Computed values

La2Rh2Zn, (001)-oriented film, ≈12-Å-thick layer with the outermost Rh substituted by Pt, indices in the ordered crystal's lattice basis
functional: HSE06
work function: 3.6 eV

Co8Ni in I4/mmm, neutral vacant cobalt site (next to 10 Co and 2 Ni), 27 atoms per supercell
functional: r²SCAN
density of states within about 0.4 eV of the Fermi level: 0.821 states/eV per atom
spin polarisation near the Fermi level: -65.32 %
net spin moment of the cell: 45.31 μB
largest spin moment on one atom: 2.002 μB

Rh2PtNi in P4/mmm
functional: PBEsol+DMFT
largest lasting moment of a d shell in the paramagnet: 0.356 μB
largest instantaneous moment of a d shell: 1.285 μB

Ag2Cu3F8 (110) in C2/m, d_slab = 10.2 Å
functional: HSE12s
calculated band gap: 4.4 eV

ordered Cs0.5K2.5H2F in C2/m
functional: r²SCAN
elastic Debye temperature: 268.7 K

Rh2CuAl3 in P2/m
functional: HISS
volume: 13 Å³/atom

Mg3BN3 (magnesium boron nitride) in P6_3/m, neutral native boron interstitial, 28 atoms per supercell
functional: PBEsol+SOC
remark: doubtful
calculated widest gap near the Fermi level: 0.914 eV

mitrofanovite Pt3Te4 in R-3m, yttrium replacing platinum (next to 6 Te), site fraction 1/21
functional: HSE06
density of states within about 0.4 eV of the Fermi level: 0.304 states/eV per atom

Ga7P4AsSb2 in Cm, neutral vacant gallium site (site 3 of 7), 28-atom cell, μi = μi(pure element)
functional: r²SCAN
defect formation energy: 3.3 eV

ScInO3 in R-3
functional: HSE06
calculated band gap: 4.5 eV

MnCo2Ga3 (110) in P4/mmm, d_slab = 5.9 Å
functional: PET-OMat-S (machine-learned potential)
surface energy: 1.4 J/m2

La3Ga3Al8 in Immm, mercury replacing gallium (10-fold site), site fraction 1/9
functional: LDA
density of states within about 0.4 eV of the Fermi level: 0.317 states/eV per atom

Ba3Zn4Ge2 (110) in C2/m, d_slab = 4.1 Å
functional: GGA-PBEsol
remark: doubtful
density of states within about 0.2 eV of the Fermi level: 0.401 states/eV per atom

Mg2Sc2Ag3Zn in P-4m2
functional: HSE06
energy of formation: -0.3 eV/atom

Pd4Al7Co in Amm2, middle one of the dopant pairs
functional: GGA-PBEsol
remark: doubtful
interaction energy of the pair (negative for attraction): -0.016 eV

D022 VPt3 in I4/mmm, silicon replacing vanadium, site fraction 1/8
functional: r²SCAN
remark: doubtful
lattice constant a: 3.870 Å
lattice constant c: 7.862 Å
mean distance from the doped site to its 12 nearest neighbours: 2.756 Å
change in volume per atom: -0.051 %